DFT results

We ran HISS on Cs2PuBr6 (P-3m1, no. 164) and found that its volume is 38.6 Å³/atom.

When MgCdNb2S7 (C2, no. 5) is calculated with PET-OMat-S (machine-learned potential), the volume is 26.0 Å³/atom.